compound  case  theory  remark  result
a-In-Ga-O (cation ratio In:Ga = 3:1)  O atom (neighbours Ga at 1.91 Å (which has 4 O), Ga at 2.06 Å (5 O), In at 2.24 Å (6 O), In at 2.30 Å (5 O); 2.44 Å from the defect) at an O vacancy (charge 0; the missing O was bonded to 2 In and 1 Ga; nearest metals In at 1.9 Å, In at 2.1 Å, Ga at 2.1 Å, In at 3.4 Å and In at 3.5 Å), 1 eV broadening, energy scale calibrated to ZnO's measured peak  r2SCAN with half a core hole  not checked against measurements; a learned potential made the glass; it may ionize in a larger cell  peak cross-section of the O K-edge absorption (1st of 4 peaks) 0.69 Mb; peak cross-section of the O K-edge absorption (2nd of 4 peaks) 0.97 Mb; peak cross-section of the O K-edge absorption (3rd of 4 peaks) 1.20 Mb; peak cross-section of the O K-edge absorption (4th of 4 peaks) 0.43 Mb
InGaZnO4 quenched into the amorphous state at 270 K ps⁻¹  O atom (neighbours Ga at 1.90 Å (which has 4 O), Zn at 1.97 Å (4 O), In at 2.24 Å (5 O), In at 2.28 Å (6 O)), defect-free, quenched sample 8, 1 eV broadening, energy scale calibrated to ZnO's measured peak  LAK with a full core hole on r2SCAN geometries  not checked against measurements; a learned potential made the glass  peak cross-section of the O K-edge absorption (1st of 2 peaks) 1.29 Mb; peak cross-section of the O K-edge absorption (2nd of 2 peaks) 0.80 Mb
a-In-Ga-O (cation ratio In:Ga = 2:1)  O atom (neighbours In at 2.09 Å (which has 5 O), In at 2.11 Å (6 O), In at 2.28 Å (6 O), In at 2.46 Å (6 O)), defect-free, quenched sample 6, 1 eV broadening, energy scale calibrated to ZnO's measured peak  r2SCAN with a full core hole  not checked against measurements; a learned potential made the glass  peak cross-section of the O K-edge absorption (1st of 4 peaks) 1.20 Mb; peak cross-section of the O K-edge absorption (2nd of 4 peaks) 0.66 Mb; peak cross-section of the O K-edge absorption (3rd of 4 peaks) 0.68 Mb; peak cross-section of the O K-edge absorption (4th of 4 peaks) 0.46 Mb
a-Ga-Zn-O (cation ratio Ga:Zn = 1:2)  O atom (neighbours Zn at 1.85 Å (which has 4 O), Zn at 1.88 Å (4 O), Zn at 1.89 Å (4 O)), defect-free, quenched sample 7, 1 eV broadening, energy scale calibrated to ZnO's measured peak  r2SCAN with a full core hole  not checked against measurements; a learned potential made the glass  peak cross-section of the O K-edge absorption (1st of 3 peaks) 0.76 Mb; peak cross-section of the O K-edge absorption (2nd of 3 peaks) 0.87 Mb; peak cross-section of the O K-edge absorption (3rd of 3 peaks) 0.48 Mb
amorphous In-Ga-Zn-O (In:Ga:Zn = 1:4:1)  O atom (neighbours Ga at 1.82 Å (which has 4 O), Ga at 1.85 Å (4 O), Zn at 2.22 Å (5 O)), defect-free, quenched sample 5, 1 eV broadening, energy scale calibrated to ZnO's measured peak  r2SCAN with a full core hole  not checked against measurements; a learned potential made the glass  peak cross-section of the O K-edge absorption (1st of 3 peaks) 1.20 Mb; peak cross-section of the O K-edge absorption (2nd of 3 peaks) 1.38 Mb; peak cross-section of the O K-edge absorption (3rd of 3 peaks) 0.55 Mb
amorphous Ga2O3  O atom (neighbours Ga at 1.83 Å (which has 4 O), Ga at 1.86 Å (4 O), Ga at 1.92 Å (5 O)), defect-free, quenched sample 5, 1 eV broadening, energy scale calibrated to ZnO's measured peak  r2SCAN with half a core hole  not checked against measurements; a learned potential made the glass  peak cross-section of the O K-edge absorption (1st of 2 peaks) 1.27 Mb; peak cross-section of the O K-edge absorption (2nd of 2 peaks) 1.40 Mb
amorphous In-Ga-Zn-O (In:Ga:Zn = 2:2:1)  mean spectrum of 8 random O atoms, defect-free, quenched sample 6, 1 eV broadening, energy scale calibrated to ZnO's measured peak  r2SCAN with a full core hole  not checked against measurements; a learned potential made the glass  peak cross-section of the O K-edge absorption (1st of 2 peaks) 0.94 Mb; peak cross-section of the O K-edge absorption (2nd of 2 peaks) 0.77 Mb
a-In-Zn-O (cation ratio In:Zn = 2:1)  O atom (neighbours In at 2.04 Å (which has 6 O), In at 2.05 Å (5 O), In at 2.11 Å (5 O)), defect-free, quenched sample 8, 1 eV broadening, energy scale calibrated to ZnO's measured peak  r2SCAN with a full core hole  not checked against measurements; a learned potential made the glass  peak cross-section of the O K-edge absorption (1st of 2 peaks) 0.76 Mb; peak cross-section of the O K-edge absorption (2nd of 2 peaks) 0.99 Mb
amorphous In-Ga-Zn-O (In:Ga:Zn = 3:1:2)  O atom (neighbours Zn at 2.04 Å (which has 5 O), In at 2.10 Å (5 O), In at 2.18 Å (5 O), In at 2.28 Å (5 O); 2.36 Å from the defect) at an O vacancy (charge +2; the missing O was bonded to 4 In; nearest metals In at 2.3 Å, In at 2.4 Å, In at 2.5 Å, In at 2.6 Å and Ga at 3.5 Å), 1 eV broadening, energy scale calibrated to ZnO's measured peak  LAK with a full core hole on r2SCAN geometries  not checked against measurements; a learned potential made the glass  peak cross-section of the O K-edge absorption (1st of 5 peaks) 1.09 Mb; peak cross-section of the O K-edge absorption (2nd of 5 peaks) 0.66 Mb; peak cross-section of the O K-edge absorption (3rd of 5 peaks) 0.72 Mb; peak cross-section of the O K-edge absorption (4th of 5 peaks) 0.46 Mb; peak cross-section of the O K-edge absorption (5th of 5 peaks) 0.47 Mb
amorphous In-Ga-Zn oxide (In:Ga:Zn = 1:2:1)  O atom (neighbours Ga at 1.85 Å (which has 4 O), Ga at 2.08 Å (5 O), In at 2.12 Å (5 O); 2.16 Å from the defect) at an O vacancy (charge +2; the missing O was bonded to 1 In and 3 Ga; nearest metals In at 2.0 Å, Ga at 2.3 Å, Ga at 2.3 Å, Ga at 2.6 Å and Ga at 3.4 Å), 1 eV broadening, energy scale calibrated to ZnO's measured peak  r2SCAN with a full core hole  not checked against measurements; a learned potential made the glass; includes a lasting rearrangement of the glass  peak cross-section of the O K-edge absorption (1st of 3 peaks) 1.01 Mb; peak cross-section of the O K-edge absorption (2nd of 3 peaks) 0.95 Mb; peak cross-section of the O K-edge absorption (3rd of 3 peaks) 0.41 Mb
amorphous In-Ga-Zn-O (In:Ga:Zn = 2:3:1)  O atom (neighbours Ga at 1.80 Å (which has 4 O), In at 2.14 Å (6 O), In at 2.14 Å (6 O)), defect-free, quenched sample 6, 1 eV broadening, energy scale calibrated to ZnO's measured peak  LAK with a full core hole on r2SCAN geometries  not checked against measurements; a learned potential made the glass  peak cross-section of the O K-edge absorption (1st of 2 peaks) 1.17 Mb; peak cross-section of the O K-edge absorption (2nd of 2 peaks) 0.84 Mb
a-Ga-Zn-O (cation ratio Ga:Zn = 1:5)  O atom (neighbours Ga at 1.82 Å (which has 4 O), Zn at 1.93 Å (4 O), Zn at 1.96 Å (3 O); 2.5 Å from the defect) at an O vacancy (charge 0; the missing O was bonded to 1 Ga and 3 Zn; nearest metals Zn at 1.5 Å, Zn at 1.6 Å, Zn at 1.6 Å, Ga at 2.6 Å and Zn at 3.2 Å), 1 eV broadening, energy scale calibrated to ZnO's measured peak  r2SCAN with a full core hole  not checked against measurements; a learned potential made the glass  peak cross-section of the O K-edge absorption (1st of 4 peaks) 0.78 Mb; peak cross-section of the O K-edge absorption (2nd of 4 peaks) 0.84 Mb; peak cross-section of the O K-edge absorption (3rd of 4 peaks) 0.48 Mb; peak cross-section of the O K-edge absorption (4th of 4 peaks) 0.42 Mb
a-Ga-Zn-O (cation ratio Ga:Zn = 2:1)  O atom (neighbours Ga at 1.81 Å (which has 4 O), Ga at 1.84 Å (5 O), Zn at 2.06 Å (4 O)), defect-free, quenched sample 8, 1 eV broadening, energy scale calibrated to ZnO's measured peak  r2SCAN with half a core hole  not checked against measurements; a learned potential made the glass  peak cross-section of the O K-edge absorption (the only peak) 1.25 Mb
a-In-Ga-O (cation ratio In:Ga = 1:5)  O atom (neighbours Ga at 1.86 Å (which has 4 O), Ga at 1.87 Å (4 O), Ga at 1.94 Å (5 O)), defect-free, quenched sample 3, 1 eV broadening, energy scale calibrated to ZnO's measured peak  r2SCAN with half a core hole  not checked against measurements; a learned potential made the glass  peak cross-section of the O K-edge absorption (1st of 3 peaks) 1.19 Mb; peak cross-section of the O K-edge absorption (2nd of 3 peaks) 1.45 Mb; peak cross-section of the O K-edge absorption (3rd of 3 peaks) 0.55 Mb
amorphous In-Ga-Zn-O (In:Ga:Zn = 2:1:3)  O atom (neighbours Zn at 1.95 Å (which has 4 O), Zn at 1.96 Å (4 O), Ga at 1.98 Å (5 O), Zn at 2.09 Å (5 O)), defect-free, quenched sample 7, 1 eV broadening, energy scale calibrated to ZnO's measured peak  LAK with a full core hole on r2SCAN geometries  not checked against measurements; a learned potential made the glass  peak cross-section of the O K-edge absorption (1st of 6 peaks) 0.80 Mb; peak cross-section of the O K-edge absorption (2nd of 6 peaks) 0.77 Mb; peak cross-section of the O K-edge absorption (3rd of 6 peaks) 0.73 Mb; peak cross-section of the O K-edge absorption (4th of 6 peaks) 0.63 Mb; peak cross-section of the O K-edge absorption (5th of 6 peaks) 0.61 Mb; peak cross-section of the O K-edge absorption (6th of 6 peaks) 0.59 Mb
amorphous In-Ga-Zn-O (In:Ga:Zn = 1:3:2)  O atom (neighbours Ga at 1.89 Å (which has 5 O), Zn at 1.99 Å (4 O), Zn at 1.99 Å (4 O), Zn at 2.00 Å (4 O)), defect-free, quenched sample 8, 1 eV broadening, energy scale calibrated to ZnO's measured peak  r2SCAN with half a core hole  not checked against measurements; a learned potential made the glass  peak cross-section of the O K-edge absorption (1st of 2 peaks) 1.03 Mb; peak cross-section of the O K-edge absorption (2nd of 2 peaks) 1.53 Mb
amorphous In-Ga-Zn oxide (In:Ga:Zn = 2:1:2)  O atom (neighbours Ga at 1.89 Å (which has 5 O), Zn at 2.07 Å (3 O), Zn at 2.07 Å (4 O), Zn at 2.12 Å (5 O), Zn at 2.32 Å (4 O); 3.16 Å from the defect) at an O vacancy (charge 0; the missing O was bonded to 1 Ga and 3 Zn; nearest metals Zn at 1.2 Å, Ga at 1.9 Å, Zn at 2.3 Å, Zn at 2.6 Å and Zn at 3.6 Å), 1 eV broadening, energy scale calibrated to ZnO's measured peak  r2SCAN with a full core hole  not checked against measurements; a learned potential made the glass  peak cross-section of the O K-edge absorption (1st of 2 peaks) 1.34 Mb; peak cross-section of the O K-edge absorption (2nd of 2 peaks) 0.76 Mb
a-Ga-Zn-O (cation ratio Ga:Zn = 5:1)  mean spectrum of 8 random O atoms, defect-free, quenched sample 2, 1 eV broadening, energy scale calibrated to ZnO's measured peak  r2SCAN with half a core hole  not checked against measurements; a learned potential made the glass  peak cross-section of the O K-edge absorption (the only peak) 1.03 Mb
a-In-Zn-O (cation ratio In:Zn = 1:2)  O atom (neighbours Zn at 1.97 Å (which has 4 O), Zn at 2.02 Å (4 O), Zn at 2.12 Å (5 O), In at 2.44 Å (6 O)), defect-free, quenched sample 3, 1 eV broadening, energy scale calibrated to ZnO's measured peak  r2SCAN with half a core hole  not checked against measurements; a learned potential made the glass  peak cross-section of the O K-edge absorption (1st of 4 peaks) 1.09 Mb; peak cross-section of the O K-edge absorption (2nd of 4 peaks) 1.01 Mb; peak cross-section of the O K-edge absorption (3rd of 4 peaks) 0.82 Mb; peak cross-section of the O K-edge absorption (4th of 4 peaks) 0.56 Mb
a-In-Zn-O (cation ratio In:Zn = 1:3)  O atom (neighbours Zn at 1.87 Å (which has 3 O), Zn at 2.02 Å (4 O), Zn at 2.08 Å (4 O), In at 2.26 Å (5 O); 1.49 Å from the defect) at an O vacancy (charge +2; the missing O was bonded to 1 In and 3 Zn; nearest metals Zn at 2.1 Å, Zn at 2.1 Å, In at 2.5 Å, Zn at 2.8 Å and In at 3.3 Å), 1 eV broadening, energy scale calibrated to ZnO's measured peak  r2SCAN with half a core hole  not checked against measurements; a learned potential made the glass  peak cross-section of the O K-edge absorption (1st of 4 peaks) 1.42 Mb; peak cross-section of the O K-edge absorption (2nd of 4 peaks) 0.98 Mb; peak cross-section of the O K-edge absorption (3rd of 4 peaks) 0.53 Mb; peak cross-section of the O K-edge absorption (4th of 4 peaks) 0.60 Mb
a-Ga-Zn-O (cation ratio Ga:Zn = 1:1)  O atom (neighbours Ga at 1.82 Å (which has 4 O), Ga at 1.83 Å (4 O), Zn at 1.96 Å (4 O)), defect-free, quenched sample 3, 1 eV broadening, energy scale calibrated to ZnO's measured peak  LAK with a full core hole on r2SCAN geometries  not checked against measurements; a learned potential made the glass  peak cross-section of the O K-edge absorption (1st of 2 peaks) 1.23 Mb; peak cross-section of the O K-edge absorption (2nd of 2 peaks) 0.95 Mb
a-In-Ga-O (cation ratio In:Ga = 1:1)  O atom (neighbours Ga at 1.83 Å (which has 4 O), Ga at 1.86 Å (5 O), In at 2.16 Å (6 O)), defect-free, quenched sample 6, 1 eV broadening, energy scale calibrated to ZnO's measured peak  LAK with a full core hole on r2SCAN geometries  not checked against measurements; a learned potential made the glass  peak cross-section of the O K-edge absorption (1st of 2 peaks) 1.06 Mb; peak cross-section of the O K-edge absorption (2nd of 2 peaks) 0.98 Mb
amorphous In-Ga-Zn-O (In:Ga:Zn = 3:1:1)  O atom (neighbours Ga at 1.91 Å (which has 4 O), Zn at 2.05 Å (4 O), In at 2.27 Å (5 O), In at 2.32 Å (5 O); 2.73 Å from the defect) at an O vacancy (charge 0; the missing O was bonded to 3 In; nearest metals In at 1.7 Å, In at 1.9 Å, In at 2.0 Å, In at 3.6 Å and Zn at 3.7 Å), 1 eV broadening, energy scale calibrated to ZnO's measured peak  r2SCAN with a full core hole  not checked against measurements; a learned potential made the glass  peak cross-section of the O K-edge absorption (1st of 2 peaks) 1.17 Mb; peak cross-section of the O K-edge absorption (2nd of 2 peaks) 0.78 Mb